BiNa2O6Ta (R3, no. 146), +1.6% biaxial strain in the (0001) plane, other dimensions held by DFT (r2SCAN) => average distance from each atom to its closest neighbor 2.081 Å, minimum first-shell coordination distance d_min of Bi 2.103 Å, maximum distance from Bi to its first-shell neighbors 2.107 Å